Pd_Cu (next to 6 Co and 6 Cu) in Co3Cu5 (No. 166) (with 20% palladium) was studied in DFT-PBEsol, where its a equals 2.536 Å, its lattice parameter c equals 49.68 Å, its average of the 12 shortest interatomic distances from the doping site equals 2.575 Å and its ΔV_atom/V_atom equals 5.034 %. The (001) surface of HoNiGe2 (Cmcm) (4.1 Å film) was studied in DFT-PBEsol, where its surface energy per unit area equals 1.31 J m⁻². Within DFT-HSE06, the (10-10) surface of CsMgI3 (P63/mmc) (7.0 Å film) is found to have an E_vac − E_CBM of 1.42 eV. Within DFT-r2SCAN, a neutral Cl vacancy (site 2 of 2) in AgCuTl2Cl6 (I4/mmm) (30-atom cell) is found to have a mean outward NN displacement Δr around the defect of -0.019 Å and a maximum atomic displacement in the host lattice of 0.549 Å. the VCo2NiSi5 (100) surface (No. 44) (3.7 Å thick film) was studied in DFT (LDA) (remark: doubtful: it includes the strain energy of another functional's geometry), where its surface energy per unit area equals 2.21 J m⁻². the In6GaSn2 (100) surface (No. 12) (18.6 Å thick film) was studied in DFT-PBEsol, where its electron work function equals 4.11 eV. P_N (site 2 of 2) in ordered Hf3.5Ti0.5C3N (No. 8) (substitution level 1/4) was studied in HSE03, where its density of states within about 0.4 eV of the Fermi energy equals 0.125 states/eV per atom. The (001) surface of weissbergite (TlSbS2) (P-1) (11.2 Å film) was studied in DFT (LDA), where its ionisation energy equals 5.29 eV. ordered Hf0.25Zr0.5Ti0.25N (No. 156) was studied in r²SCAN-L, where its density of states within about 0.4 eV of the Fermi energy equals 0.300 states/eV per atom. the CoCuAl3 (11-20) surface (No. 160) (4.1 Å thick film) was studied in DFT-r2SCAN, where its electron work function equals 4.33 eV. Zn2Al3InSi2N8 (C2) was studied in SevenNet-0+D3(BJ) (machine-learned potential), where its bulk modulus B equals 195 GPa. Within r²SCAN-L, Sn2Si7C3 (No. 8) is found to have a density of states within about 0.4 eV of the Fermi energy of 0.160 states/eV per atom. Within SevenNet-l3i5 (machine-learned potential), AgAu4In (C2) is found to have a heat of formation of -0.11 eV atom⁻¹. Within r²SCAN+SOC, W substituting for Ti (6-fold site) in Ti2Co (Fd-3m) (1 in 16) is found to have a density of states within about 0.4 eV of the Fermi energy of 1.129 states/eV per atom. As_S (site 3 of 4) in ordered TiSnS2.5Se1.5 (No. 8) (substitution level 1/10) was studied in r²SCAN+D3(BJ)-ATM, where its computed energy separation between the highest filled and lowest empty states equals 0.000 eV. The (11-20) surface of Ba3SnN (P63/mmc) (11.3 Å film) was studied in rev-vdW-DF2, where its electron work function equals 2.41 eV. Cu3AuLi16 (No. 87) was studied in DFT-r2SCAN, where its heat of formation equals -0.04 eV atom⁻¹. Within rMS-RPBEl, a sheet of BiSb5Se6Te3 (Cm) (2 layers) is found to have an ionisation energy of 5.21 eV. Within DFT-r2SCAN, Fe_Pt in RhPtCu2 (No. 8) (substitution level 1/9) is found to have a density of states within about 0.4 eV of the Fermi energy of 0.821 states/eV per atom, a spin polarisation near the Fermi level of -19.27 % and a maximum atom-resolved spin moment of 3.309 Bohr magnetons. ZnCd4Se5 (I-4) was studied in DFT-r2SCAN, where its E_onset (α = 10 μm⁻¹) equals 2.800 eV, its reflectivity R(λ = 589 nm) equals 21.68 %, its n at 589 nm equals 2.709, its extinction coefficient at 589 nm equals 0.279, its n at 193 nm equals 1.791 and its extinction coefficient at 193 nm equals 1.737. Within DFT-r2SCAN, Al_Sn in La2Pt3Sn (No. 194) (substitution level 1/6) is found to have a density of states within about 0.4 eV of the Fermi energy of 0.652 states/eV per atom. Within SG4, neutral V_Au (site 3 of 5) in TaAu5 (No. 38) (36-atom supercell, Ta-rich conditions) (remark: doubtful: it includes the strain energy of another functional's geometry) is found to have a ΔE_f of 0.92 eV. Within MACE-MPA-0 (machine-learned potential), LaYO2 (No. 166) is found to have a Hill-averaged shear modulus G_H of 45.16 GPa, a Hill Young's modulus E_H of 118.0 GPa, a C11 of 151.7 GPa, a C12 of 60.72 GPa, a C13 of 72.00 GPa and a C33 of 223.1 GPa. Within HISS, the Pd13Ni2 (010) surface (No. 2) (12.6 Å thick film) is found to have a magnetization M of 0.52 μB per atom. the BaZnAlSi2 (100) surface (No. 119) (4.4 Å thick film) was studied in DFT-HSE06, where its computed band gap equals 0.00 eV. Within DFT-PBEsol, NiAuIn2 (No. 164) is found to have a C13 of 74.85 GPa, a C33 of 201.3 GPa, a C44 of 41.18 GPa, a Poisson's ratio (Hill) of 0.373, a polycrystalline P-wave velocity of 3.651 km s⁻¹ and a v_t (polycrystal) of 1.641 km s⁻¹. Sb_Pb in MgPbSn2Te4 (No. 10) (substitution level 1/4) was studied in DFT-r2SCAN, where its a equals 7.733 Å, its b-axis lattice constant equals 4.459 Å, its lattice parameter c equals 7.773 Å, its average of the 6 shortest interatomic distances from the doping site equals 3.132 Å and its ΔV_atom/V_atom equals -0.774 %. BaAg2BSe4 (No. 121) was studied in r²SCAN+D3(BJ)+SOC, where its density of states within about 0.2 eV of the Fermi energy equals 0.404 states/eV per atom. Within DFT-PBEsol, Te_Br (next to 3 Pb) in a sheet of CaPb2Br6 (substitution level 1/18) is found to have a net spin magnetisation per cell of 1 Bohr magnetons and a maximum atom-resolved spin moment of 0.419 Bohr magnetons. Within DFT-r2SCAN, the TaPd2 (010) surface (No. 71) (7.7 Å thick film) is found to have a density of states within about 0.2 eV of the Fermi energy of 0.739 states/eV per atom. Within DFT-r2SCAN, Sr_Mg in magnesium oxide (substitution level 1/27) is found to have an a of 4.245 Å, an average of the 6 shortest interatomic distances from the doping site of 2.299 Å and a ΔV_atom/V_atom of 3.608 %. the cementite-type Cr3C (010) surface (6.6 Å thick film) was studied in DFT-r2SCAN (remark: doubtful), where its surface energy per unit area equals 2.61 J m⁻².